YFe<sub>2</sub>O<sub>4</sub> (space group P2/m)
functional: r2SCAN
lattice constant a: 5.968 Å
lattice parameter b: 3.506 Å
length of lattice vector c: 8.537 Å

titania (space group I4/m), N on the O site (2-fold site), 1 in 24
functional: r2SCAN
lattice constant a: 8.713 Å
length of lattice vector c: 3.769 Å
average of the 2 shortest interatomic distances from the doping site: 1.873 Å
volume change per atom: 0.530 %

Na<sub>2</sub>ZnGe<sub>2</sub>Se<sub>6</sub> (space group Fmmm)
functional: r2SCAN
lattice constant a: 11.12 Å
lattice parameter b: 11.12 Å
length of lattice vector c: 18.85 Å

Bi2Te3-type diindium tritelluride
functional: r²SCAN+D3(BJ)
lattice constant a: 4.267 Å
length of lattice vector c: 29.35 Å
experiment: a = 4.27, c = 29.65 Å (tetradymite type, high-pressure phase)

Hf<sub>3</sub>Zr<sub>2</sub>S<sub>5</sub>Se<sub>5</sub> (space group P3m1)
functional: r²SCAN+D3(BJ)
lattice constant a: 3.699 Å
length of lattice vector c: 30.13 Å

Hf<sub>4</sub>SSe<sub>6</sub>Te (space group P3m1)
functional: r²SCAN+D3(BJ)
lattice constant a: 3.759 Å
length of lattice vector c: 25.01 Å

ScZr<sub>5</sub>Zn<sub>4</sub> (space group P4/mmm), Hg on the Zn site (site 1 of 2), 1 in 16
functional: r2SCAN
lattice constant a: 3.305 Å
length of lattice vector c: 18.00 Å
average of the 8 shortest interatomic distances from the doping site: 2.969 Å
volume change per atom: 0.879 %

Ag3PSe4 (space group Pmn21), Al substituting for Ag (site 2 of 2), 1 in 12
functional: r2SCAN
lattice constant a: 7.983 Å
lattice parameter b: 7.539 Å
length of lattice vector c: 6.541 Å
average of the 6 shortest interatomic distances from the doping site: 2.846 Å
volume change per atom: 0.781 %

CsLiHgSe<sub>2</sub> (space group Cmme)
functional: r2SCAN
lattice constant a: 6.399 Å
lattice parameter b: 14.95 Å
length of lattice vector c: 6.443 Å

scandium sesquisulfide (space group Fddd), Mo on the Sc site (site 1 of 2), 1 in 16
functional: r2SCAN
lattice constant a: 7.412 Å
lattice parameter b: 10.40 Å
length of lattice vector c: 22.00 Å
average of the 6 shortest interatomic distances from the doping site: 2.528 Å
volume change per atom: -0.766 %

TaNb2WS8 (space group Imm2)
functional: r²SCAN+D3(BJ)
lattice constant a: 3.291 Å
lattice parameter b: 24.49 Å
length of lattice vector c: 5.702 Å

InGaAl2N4 (space group C2/m, monoclinic)
functional: r2SCAN
lattice constant a: 10.01 Å
lattice parameter b: 2.998 Å
length of lattice vector c: 5.232 Å
D<sub>calc</sub>: 6.325 g/cc
avg. NN distance r<sub>NN</sub>: 2.055 Å
conventional unit cell angle β: 99.91 degrees